DFT results

Formula; Space group; Theory; Remark; Heat of formation [eV atom⁻¹]
Ti₂MoRuN₄; P-6m2; HSE; -; -0.65
Rb4BeAsP; Cm; r²SCAN; -; -0.52
V₆MoFe; Cmmm; GGA-PBEsol; -; -0.12
CaOF; C2/m; DFT-LDA; -; -3.29
LuCuO₃; Pm-3m; SevenNet-0 (machine-learned potential); -; -1.72
HfZr₇C₄N; R3m; r²SCAN; -; -1.04
U₂NiCdSn₂; P-6m2; SOGGA11; doubtful; 0.21
HfIrFeB2; I-4m2; GGA-PBEsol; -; -0.68
In2AlP2As; I4/mmm; HSE; doubtful: it includes the strain energy of another functional's geometry; -0.09
strontium aluminum niobate (Sr₂AlNbO₆); P4/mmm; SevenNet-l3i5+D3(BJ) (machine-learned potential); -; -2.99
LaRhAuGa₂; P4/nmm; rVV10; -; -0.69
Al2NP; Pmn21; GGA-PBEsol; -; -0.79
Zr₄IrRhCo₂; Amm2; r²SCAN; -; -0.56
Co6Al; R-3; GGA-PBEsol; -; 0.01
Fr2PtF5; P4/mmm; GGA-PBEsol; -; -2.07
Na₄TaNb₃N₈; P-4; SevenNet-l3i5 (machine-learned potential); -; -0.82
BeZn₃SeTe₃; Amm2; WC; doubtful: it includes the strain energy of another functional's geometry; -0.45
Pb₃ZnSe₄; P-43m; DFT-LDA; -; -0.27
VCuCd₂; P4/mmm; N12; not the ground state; 0.32
Ga₅InP₄Sb₂; Pmm2; r²SCAN; -; -0.35
Ti₄IrNi₃; R-3m; optB88-vdW; doubtful: it includes the strain energy of another functional's geometry; -0.53
Cr₂Pd₂AgAu₃; Fmmm; HSE; -; -0.20
PtCo5Al6; Cmmm; SevenNet-l3i5 (machine-learned potential); -; -0.70
PbHfN₂; P4/nmm; vdW-DF-cx; -; -1.07